{"formula": "reaction SiH3CH3* → SiH2CH3* + H* on Si-terminated CoSi2(111) precovered with 0.7 iPr-dad per nm²", "case": "1.49 nm² cell, iPr-dad: 1,4-diisopropyl-1,4-diazabutadiene", "xc": "optB88-vdW//rev-vdW-DF2", "remark": "the same calculation in rev-vdW-DF2 missed its lab check on clean surfaces' barriers; any barrier to entering the layer is left out; DFT didn't follow the whole path; an earlier saddle may be higher", "energy of the transition state relative to the gas-phase reactant [eV]": -0.23}
{"formula": "non-crystalline In–Ga–Zn oxide with [In]:[Ga]:[Zn] = 3:2:1", "case": "O atom (bonded to 1 In and 2 Ga; 3.37 Å from the defect) at an O vacancy (charge 0; the missing O was bonded to 2 In, 1 Ga and 1 Zn; nearest metals Zn at 1.5 Å, Ga at 1.7 Å, In at 2.2 Å, In at 2.7 Å and In at 3.2 Å)", "xc": "r2SCAN", "remark": "not checked against measurements; a learned potential made the glass; with the core hole its sign may differ", "initial-state O 1s binding-energy shift (relative to its element's mean in the defect-free film) [eV]": -0.02, "initial-state O 1s binding-energy shift (relative to the same atom without the defect) [eV]": -0.11}
{"formula": "non-crystalline In–Ga–Zn oxide with [In]:[Ga]:[Zn] = 10:1:1", "case": "O atom (bonded to 3 In and 1 Ga; 3.26 Å from the defect) at an O vacancy (charge 0; the missing O was bonded to 4 In; nearest metals In at 1.8 Å, In at 2.0 Å, In at 2.4 Å, In at 2.7 Å and In at 3.9 Å)", "xc": "HSE06 on r2SCAN geometries", "remark": "such values missed their lab check; a learned potential made the glass", "quadrupole coupling C_Q of ¹⁷O [MHz]": -2.43}
{"formula": "3.0×10²¹ cm⁻³ Mn-doped SiC (polytype 4H, P63mc, Si-site dopant fraction 6.25%)", "case": "periodically repeated neutral dopants, k site coordinated by 4 C, r2SCAN lattice constants of the pristine host, site symmetry 3m, no SOC", "xc": "r2SCAN", "remark": "not checked against measurements; another form is close in energy, and other methods may prefer it", "shift on doping of the lowest level into which the valence band edge splits (majority spin) [eV]": -0.180, "spectral weight of the lowest level into which the valence band edge splits (majority spin) [%]": 74, "shift on doping of the second-lowest level into which the valence band edge splits (majority spin) [eV]": 1.914, "spectral weight of the second-lowest level into which the valence band edge splits (majority spin) [%]": 10}
{"formula": "amorphous SiO2 with 2.1 OSiMe3 and 2.1 OH per nm²", "case": "surface Si atom (bonded to O and 2 C, and to O of the adsorbate; 1.2 Å below the adsorbate-free surface's top heavy atom) beside reacted CF3COOH (turned into C3H4F3O2 (with CH3 from the slab, on Si)), coverage 0.69 per nm²", "xc": "PBEsol ΔSCF on r2SCAN+rVV10 geometries", "remark": "its lab check passed, but had no case like this; one small patch, and a learned potential made the glass; the surface is metastable, as it has a lower form; other products may be lower", "core-level Si 2p3/2 binding energy (from the vacuum level of the adsorbate-free surface, calibrated to one measured line) [eV]": 106.26, "core-level Si 2p3/2 binding-energy shift (relative to the substrate's own line) [eV]": -1.87}
{"formula": "(0001) surface of α-Al2O3, hydroxylated with 15.3 bridging OH per nm²", "case": "reaction O-H* + (O)2Ta(NMe2)3* → (O)3Ta(NMe2)2* + HNMe2 (later ligand exchange; following O-H* + Ta(NMe2)5 → O-Ta(NMe2)4* + HNMe2 and then O-H* + O-Ta(NMe2)4* → (O)2Ta(NMe2)3* + HNMe2; the grafted Ta is bonded to two O and one OH of the surface), simulation cell of area 1.37 nm²", "xc": "RPBE//r2SCAN+rVV10", "remark": "r2SCAN+rVV10 missed its lab check on barriers", "activation barrier [eV]": 0.41, "reverse barrier (from the adsorbed products) [eV]": 0.02}
{"formula": "gaseous TeH(NEt2)", "case": "name: (diethylamido)hydridotellurium", "xc": "binary-encounter-Bethe (BEB) theory on G0W0 levels//ωB97X-D3(BJ)", "remark": "not checked against measurements", "electron energy at the peak of the ionization cross section [eV]": 66}
{"formula": "HF-induced splitting of SiF3-OSi(OH)3 (SiO2 model cluster) at its Si–O bond under aqueous conditions", "case": "without additional explicit water molecules, etchant 1 mol L⁻¹, associative route", "xc": "ωB97M-V/SMD//B3LYP-D4", "remark": "this method missed its lab check; no saddle was found, so a constrained structure stands in for it", "electronic energy of the second transition state relative to the separated reactants (Si-O breaks) [kJ/mol]": -20.8}
{"formula": "the reaction Si2H6* → SiH3SiH2* + H* on Ni/Si-terminated NiSi(111) precovered with 1.7 CH2CHCH2 per nm²", "case": "1.16 nm² cell", "xc": "rev-vdW-DF2", "remark": "this method missed its lab check on clean surfaces' barriers", "reverse activation barrier from the separately adsorbed products [eV]": 1.27, "energy of the transition state relative to the gas-phase reactant [eV]": -0.42}
{"formula": "gas-phase protonolysis Co(acac)2 + HI → Co(acac)I + Hacac", "case": "Hacac: acetylacetone (enol), acac: acetylacetonate", "xc": "ωB97X-D3(BJ)", "Co-O distance (reacting bond in the first reactant) [Å]": 1.95, "Co-O Mayer bond order (reacting bond in the first reactant)": 0.97, "Hirshfeld charge on the Co in the first reactant [e]": 0.43, "H-I distance (reacting bond in the second reactant) [Å]": 1.61, "H-I Mayer bond order (reacting bond in the second reactant)": 0.99}
{"formula": "Pt at the coincidence-lattice interface between Cu(111) and Si-terminated 3C-SiC(111)", "case": "1 solute per 0.72 nm², 13:9 surface unit cell match, twist angle 13.9°, SiC strain -1.4% and -1.4%", "xc": "r2SCAN", "remark": "not checked against measurements; an idealized interface, with no sites tried inside the SiC; the conductor would break within itself first; includes a transfer of charge that parted faces wouldn't have", "free-surface segregation energy from a substitutional site in bulk Cu (negative if bound) (solute on the SiC fracture surface) [eV]": -0.64}
{"formula": "product complex of the gas-phase ligand exchange Cu(iPr-amd) + Al(C2H5)3 → Cu(C2H5) + Al(iPr-amd)(C2H5)2", "case": "singlet; iPr-amd: N,N'-diisopropylacetamidinate", "xc": "r2SCAN-D4//ωB97X-D3(BJ)", "remark": "not checked against measurements", "enthalpy at 298 K relative to the separated reactants [kJ/mol]": -263.2}
{"formula": "HZO", "sg": "Pc, No. 7", "case": "vacancy–Sc defect pair (V_O–Sc_Hf), polar orthorhombic phase, Hf and Zr in alternate (001) planes, charge +2, spin 1/2, on the O site with 2 Hf and 1 Zr at a mean 2.11 Å, about C1 symmetry, nucleus: O with 1 Hf at 2.06 Å, 1 Sc at 2.10 Å and 1 Zr at 2.20 Å, 2.72 Å from the atom with the most spin", "xc": "HSE06", "principal ¹⁷O hyperfine value (smallest in size) [MHz]": 0.18, "principal ¹⁷O hyperfine value (middle in size) [MHz]": 0.32, "principal ¹⁷O hyperfine value (largest in size) [MHz]": -13.1, "core-polarization part of the isotropic ¹⁷O hyperfine coupling [MHz]": 3.54}
{"formula": "zinc-blende gallium(III) arsenide", "case": "vacancy–S defect pair (V_Ga–S_As), total magnetic moment 2 μB for q = 0 and 1 μB for q = -1", "xc": "r2SCAN", "remark": "the spin is unsure; depends on the cell's size; such energies were too low in their lab check", "vertical emission energy if radiative (electron capture at charge 0) [eV]": 0.84, "vertical photoionization energy (hole release from charge 0) [eV]": 0.11}
{"formula": "non-crystalline In–Ga–Zn oxide with [In]:[Ga]:[Zn] = 1:3:2", "case": "Zn atom (bonded to 4 O; to 5 O without the defect; 2.30 Å from the defect) at an O vacancy (charge +2; the missing O was bonded to 1 In, 1 Ga and 2 Zn; nearest metals Ga at 1.9 Å, Zn at 2.3 Å, Zn at 2.3 Å, In at 2.8 Å and Zn at 3.4 Å)", "xc": "r2SCAN", "remark": "such values missed their lab check; a learned potential made the glass; the sign means little, as η is near 1", "quadrupole coupling C_Q of ⁶⁷Zn [MHz]": 25.7, "field-gradient asymmetry η": 0.97}
{"formula": "scandium aluminum nitride (ScAl7N8)", "sg": "Cm, No. 8", "case": "Li dopant on a Sc site (Li_Sc), ordered alloy", "xc": "r2SCAN with HSE06 band edges", "remark": "a further charge may be stable", "lowest stable charge [e]": -2}